DFT results

compound	space group	case	theory	remark	phonon frequency (below which 50% of the heat is carried) [THz]	phonon mean free path (below which 50% of the heat is carried) [nm]
gallium(III) arsenide (GaAs)	-	Wᵢ center, neutral, 1e20 defects/cm³, 300 K, relaxation-time approximation	PBEsol (partly with r2SCAN force constants) + T-matrix and Boltzmann transport	the same calculation in r2SCAN missed its lab check; from a small supercell, whose images affect the defect strongly; the force constants are rough	1.0	220
carbon (C)	#227	Cl_{C} center, charge +1, no free-carrier scattering, 1e20 defects/cm³, 300 K, relaxation-time approximation	r2SCAN + T-matrix and Boltzmann transport	this method missed its lab check on dopants that give free carriers	4.7	1700
3C-carborundum	-	Niᵢ center, neutral, 1e20 defects/cm³, 300 K, relaxation-time approximation	PBEsol (partly with r2SCAN force constants) + T-matrix and Boltzmann transport	the same calculation in r2SCAN missed its lab check; may not be converged in the phonon mesh	2.9	670
rutile stannic oxide	-	Sb_{Sn} center, charge +1, no free-carrier scattering, 1e20 defects/cm³, 300 K, relaxation-time approximation	r2SCAN + T-matrix and Boltzmann transport	this method missed its lab check on dopants that give free carriers; the defect's scattering is probably a little low	3.0	80
rutile GeO2	P42/mnm	N on O's site, neutral, 1 unpaired electron, 1e20 defects/cm³, 300 K, relaxation-time approximation	PBEsol (partly with r2SCAN force constants) + T-matrix and Boltzmann transport	the same calculation in r2SCAN missed its lab check; leaves out scattering by the defect's spin or reorientation	4.0	59
α-Al2O3	R-3c	W on Al's site, charge +3, no free-carrier scattering, 1e20 defects/cm³, 300 K, relaxation-time approximation	HSE06 (partly with r2SCAN force constants) + T-matrix and Boltzmann transport	the same calculation in r2SCAN missed its lab check on dopants that give free carriers; the defect's scattering is probably a little low	5.2	27
boron nitride (BN)	#216	Asᵢ center, charge +3, no free-carrier scattering, 1e20 defects/cm³, 300 K, relaxation-time approximation	PBEsol (partly with r2SCAN force constants) + T-matrix and Boltzmann transport	the same calculation in r2SCAN missed its lab check on dopants that give free carriers; the defect's scattering is probably a little low	4.7	310
aluminium arsenide (AlAs)	-	Cl_{As} center, charge +2, no free-carrier scattering, 1e20 defects/cm³, 300 K, relaxation-time approximation	PBEsol (partly with r2SCAN force constants) + T-matrix and Boltzmann transport	the same calculation in r2SCAN missed its lab check on dopants that give free carriers; the defect's scattering is probably a little low; rough, as an atom is too loosely held to be harmonic	2.5	40
elemental silicon (Si)	-	Sc_{Si} center, charge +1, Sc relaxed off the site, no free-carrier scattering, 1e20 defects/cm³, 300 K, relaxation-time approximation	HSE06 (partly with r2SCAN force constants) + T-matrix and Boltzmann transport	the same calculation in r2SCAN missed its lab check on dopants that give free carriers; rough, as its electronic state depends on the k-points; rough, as it relaxed to another structure than r2SCAN's; that move may be an artifact of one k-point; rough, as its distortion may be an artifact of one k-point	1.0	1800
germanium (Ge)	-	S_{Ge} center, neutral, 1e20 defects/cm³, 300 K, relaxation-time approximation	PBEsol (partly with r2SCAN force constants) + T-matrix and Boltzmann transport	the same calculation in r2SCAN missed its lab check; rough, as its electronic state depends on the k-points; the host's gap nearly or wholly closes in this functional; the force constants are rough	0.99	530
gallium(III) phosphide (GaP)	-	F_{P} center, charge +2, F relaxed off the site, no free-carrier scattering, 1e20 defects/cm³, 300 K, relaxation-time approximation	PBEsol (partly with r2SCAN force constants) + T-matrix and Boltzmann transport	the same calculation in r2SCAN missed its lab check on dopants that give free carriers; the defect's scattering is probably a little low	1.2	430
MgO	Fm-3m	Rh on Mg's site, charge +1, no free-carrier scattering, 1e20 defects/cm³, 300 K, relaxation-time approximation	PBEsol (partly with r2SCAN force constants) + T-matrix and Boltzmann transport	the same calculation in r2SCAN missed its lab check on dopants that give free carriers; the defect's scattering is probably a little low	6.3	23
gallium(III) antimonide (GaSb)	-	P_{Ga} center, neutral, 1e20 defects/cm³, 300 K, relaxation-time approximation	PBEsol (partly with r2SCAN force constants) + T-matrix and Boltzmann transport	the same calculation in r2SCAN missed its lab check; rough, as its electronic state depends on the k-points; the host's gap nearly or wholly closes in this functional; the force constants are rough	1.4	68
zinc-blende InAs	F-43m	Sb on As's site, neutral, 1e20 defects/cm³, 300 K, relaxation-time approximation	PBEsol (partly with r2SCAN force constants) + T-matrix and Boltzmann transport	the same calculation in r2SCAN missed its lab check; the host's gap nearly or wholly closes in this functional	0.95	300
cubic boron monoarsenide	#216	Liᵢ center, charge +1, no free-carrier scattering, 1e20 defects/cm³, 300 K, relaxation-time approximation	r2SCAN + T-matrix and Boltzmann transport	this method missed its lab check on dopants that give free carriers	4.2	410
monoclinic HfO2	P21/c	interstitial H, charge -1, no free-carrier scattering, 1e20 defects/cm³, 300 K, relaxation-time approximation	PBEsol (partly with r2SCAN force constants) + T-matrix and Boltzmann transport	the same calculation in r2SCAN missed its lab check on dopants that give free carriers; the defect's scattering is probably a little low; the host's anharmonic force constants fit less well than usual	2.2	39